Simulation summary

We ran harmonic transition-state theory on rev-vdW-DF2 on the surface reaction N2H4(ads) → 2 NH2(ads) on Ir(111) with 3.1 preadsorbed acetylacetonate ligands per nm² (1.61 nm² cell, acac: acetylacetonate) (remark: this method missed its lab check on clean surfaces' barriers; the layer rearranges into a higher form than its reference, and a lower one may exist; the layer has a lower arrangement that the search missed; the search may have missed a lower arrangement of the layer) and found that its decadic logarithm of the forward rate coefficient in s⁻¹ at 200 °C is 8.1, its decadic logarithm of the forward rate coefficient in s⁻¹ at 300 °C is 9.0 and its decadic logarithm of the forward rate coefficient in s⁻¹ at 400 °C is 9.7.
When the surface reaction (CH3)2NNH2* → CH3N(CH2)NH2* + H* on the (110) face of molybdenum with 1.1 preadsorbed C6H5CH3 per nm² (in-plane cell area 1.75 nm²) is calculated with harmonic transition-state theory on RPBE//rev-vdW-DF2 (remark: may be too fast, as any rise to the separated fragments isn't counted), the decadic logarithm of the forward rate coefficient in s⁻¹ at 200 °C is 7.2, the decadic logarithm of the forward rate coefficient in s⁻¹ at 300 °C is 8.1 and the decadic logarithm of the forward rate coefficient in s⁻¹ at 400 °C is 8.8.
When dissociation of adsorbed SiHCl2 into SiHCl* and Cl* on Si-terminated t-MoSi2(112) (tetragonal) is calculated with harmonic transition-state theory on rev-vdW-DF2 (remark: this method missed its lab check on barriers; no saddle, as the path falls straight to the products), the decadic logarithm of the forward rate coefficient in s⁻¹ at 200 °C is 9.7, the decadic logarithm of the forward rate coefficient in s⁻¹ at 300 °C is 10.1, the decadic logarithm of the forward rate coefficient in s⁻¹ at 400 °C is 10.4 and the log10 of the backward rate constant in site⁻¹ s⁻¹ at 300 °C and unit coverages is 6.9.
We ran harmonic transition-state theory on optB88-vdW//rev-vdW-DF2 on the reaction Rh(EtCp)(cod)* + O* → Rh(cyclo[C(CHCH3)CHCHCHCH])(cod)* + OH* on Rh(111) precovered with 7.6 O per nm² (1.57 nm² cell, cod: 1,5-cyclooctadiene) (remark: the same calculation in rev-vdW-DF2 missed its lab check on clean surfaces' barriers; includes a transfer of charge that depends on the cell, and is probably overstated; the layer has a lower arrangement that the search missed; the search may have missed a lower arrangement of the layer; a lower minimum lies just before the saddle; may be too fast, as any rise to the separated fragments isn't counted) and found that its log10 of the forward rate coefficient in s⁻¹ per surface site at 200 °C, for unit coverages of the reactants is 6.1, its log10 of the forward rate coefficient in s⁻¹ per surface site at 300 °C, for unit coverages of the reactants is 7.2 and its log10 of the forward rate coefficient in s⁻¹ per surface site at 400 °C, for unit coverages of the reactants is 8.1.